Computed values

r2SCAN with HSE06 band edges run on Zn2OS [No. 122], missing sulfur atom (v_S) (remark: further charges may be stable) finished: ZPL energy for hole capture by the 0 charge state = 1.62 eV, relaxation energy E_rel (hole capture, initial charge 0) = 1.04 eV, mean phonon energy Eph for capture of a hole by the 0 charge state = 21 meV, lower limit of the Huang-Rhys parameter for hole capture at q = 0 = 49.0, classical barrier for nonradiative hole capture in charge state 0 = 0.08 eV, emission peak energy for radiative hole capture in charge state 0 = 0.59 eV
r2SCAN+rVV10 with HSE06 band edges run on La4N2Se3 [C2/c], N vacancy (remark: further charges may be stable) finished: zero-phonon line energy E_ZPL for capture of an electron by the defect with charge +3 = 1.32 eV, Franck-Condon shift dFC for capture of an electron by a center of charge +3 = 0.47 eV, avg. phonon energy (e⁻ capture at q = +3) = 29 meV, HR factor S, lower limit (e⁻ capture, charge state +3) = 16.3, classical nonradiative multiphonon (NMP) barrier for electron capture in charge state +3 = 0.38 eV, Eem (radiative e⁻ capture, initial charge +3) = 0.85 eV
r2SCAN+rVV10 with HSE06 band edges run on ZnMgTe2 [No. 122], interstitial tellurium (Te_i) (remark: further charges may be stable) finished: zero-phonon line energy E_ZPL for capture of an electron by the defect with charge +2 = 2.44 eV, Franck-Condon shift dFC for capture of an electron by a center of charge +2 = 0.92 eV, Eem (radiative e⁻ capture, initial charge +2) = 1.52 eV, FWHM at 300 K of the luminescence from electron capture by a centre of charge +2 = 0.52 eV
r2SCAN+rVV10 with HSE06 band edges run on rhombohedral GeTe, missing tellurium atom (v_Te) finished: ZPL energy for hole capture by the +1 charge state = 0.51 eV, relaxation energy E_rel (hole capture, initial charge +1) = 0.13 eV, mean phonon energy Eph for capture of a hole by the +1 charge state = 13 meV, lower limit of the Huang-Rhys parameter for hole capture at q = +1 = 9.4, classical barrier for nonradiative hole capture in charge state +1 = 0.29 eV, emission peak energy for radiative hole capture in charge state +1 = 0.38 eV
r2SCAN with HSE06 band edges run on monoclinic WMgO4, missing tungsten atom (v_W) (remark: further charges may be stable) finished: ZPL energy for hole capture by the -2 charge state = 2.78 eV, relaxation energy E_rel (hole capture, initial charge -2) = 1.22 eV, emission peak energy for radiative hole capture in charge state -2 = 1.56 eV, FWHM at 300 K of the luminescence from hole capture by a centre of charge -2 = 0.63 eV
r2SCAN with HSE06 band edges run on perovskite GaYO3 [No. 62], interstitial gallium (Ga_i) (remark: further charges may be stable) finished: ZPL energy for hole capture by the +2 charge state = 3.89 eV, relaxation energy E_rel (hole capture, initial charge +2) = 1.53 eV, mean phonon energy Eph for capture of a hole by the +2 charge state = 55 meV, classical barrier for nonradiative hole capture in charge state +2 = 0.90 eV, emission peak energy for radiative hole capture in charge state +2 = 2.35 eV, FWHM at 300 K of the luminescence from hole capture by a centre of charge +2 = 0.77 eV
r2SCAN with HSE06 band edges run on Si5O25P6 [No. 148], manganese substitutional on silicon (Mn_Si), on the 6c site with fractional coordinates (0, 0, 0.43) (remark: further charges may be stable) finished: ZPL energy for hole capture by the -2 charge state = 4.55 eV, relaxation energy E_rel (hole capture, initial charge -2) = 1.38 eV, mean phonon energy Eph for capture of a hole by the -2 charge state = 91 meV, lower limit of the Huang-Rhys parameter for hole capture at q = -2 = 15.1, classical barrier for nonradiative hole capture in charge state -2 = 1.83 eV, emission peak energy for radiative hole capture in charge state -2 = 3.17 eV
r2SCAN with HSE06 band edges run on Al4GeO8 [No. 12], missing germanium atom (v_Ge) (remark: further charges may be stable) finished: zero-phonon line energy E_ZPL for capture of an electron by the defect with charge -1 = 3.66 eV, Franck-Condon shift dFC for capture of an electron by a center of charge -1 = 0.64 eV, avg. phonon energy (e⁻ capture at q = -1) = 80 meV, HR factor S, lower limit (e⁻ capture, charge state -1) = 8.0, classical nonradiative multiphonon (NMP) barrier for electron capture in charge state -1 = 3.59 eV, Eem (radiative e⁻ capture, initial charge -1) = 3.03 eV
r2SCAN+rVV10 with HSE06 band edges run on HfAgKTe2Se [No. 11], nickel substitutional on hafnium (Ni_Hf) (remark: further charges may be stable) finished: zero-phonon line energy E_ZPL for capture of an electron by the defect with charge -1 = 0.34 eV, Franck-Condon shift dFC for capture of an electron by a center of charge -1 = 0.17 eV, avg. phonon energy (e⁻ capture at q = -1) = 13 meV, HR factor S, lower limit (e⁻ capture, charge state -1) = 12.4, classical nonradiative multiphonon (NMP) barrier for electron capture in charge state -1 = 0.05 eV
r2SCAN+rVV10 with HSE06 band edges run on ErNaCs2Cl6 [No. 225], interstitial chlorine (Cl_i) finished: zero-phonon line energy E_ZPL for capture of an electron by the defect with charge 0 = 4.65 eV, Franck-Condon shift dFC for capture of an electron by a center of charge 0 = 1.13 eV, avg. phonon energy (e⁻ capture at q = 0) = 27 meV, HR factor S, lower limit (e⁻ capture, charge state 0) = 42.0, classical nonradiative multiphonon (NMP) barrier for electron capture in charge state 0 = 2.74 eV, Eem (radiative e⁻ capture, initial charge 0) = 3.52 eV
r2SCAN+rVV10 with HSE06 band edges run on Al2Ag2TeSe3 [No. 5], silicon substitutional on aluminum (Si_Al) (remark: further charges may be stable) finished: ZPL energy for hole capture by the -1 charge state = 1.74 eV, relaxation energy E_rel (hole capture, initial charge -1) = 0.72 eV, emission peak energy for radiative hole capture in charge state -1 = 1.02 eV, FWHM at 300 K of the luminescence from hole capture by a centre of charge -1 = 0.46 eV
r2SCAN+rVV10 with HSE06 band edges run on molybdite (MoO3), chlorine substitutional on oxygen (Cl_O), on the 4c site with fractional coordinates (0.23, 0.25, 0.03) (remark: further charges may be stable) finished: ZPL energy for hole capture by the 0 charge state = 2.13 eV, relaxation energy E_rel (hole capture, initial charge 0) = 0.59 eV, mean phonon energy Eph for capture of a hole by the 0 charge state = 82 meV, lower limit of the Huang-Rhys parameter for hole capture at q = 0 = 7.2, classical barrier for nonradiative hole capture in charge state 0 = 1.00 eV, emission peak energy for radiative hole capture in charge state 0 = 1.54 eV